DFT results

* MgO (magnesium monoxide), point defect Mn<sub>Mg</sub>, charge +2, spin 3/2, about Oh symmetry, nucleus: Mg with 6 O at 2.06 to 2.13 Å, 3.0 Å from the atom with the most spin, mean of 12 alike: DD-PBE0 on HSE06 geometries (remark: the isotropic part lacks core polarization) isotropic ²⁵Mg hyperfine coupling a -0.50 MHz, axial ²⁵Mg hyperfine coupling b (A∥ = a + 2b) -0.20 MHz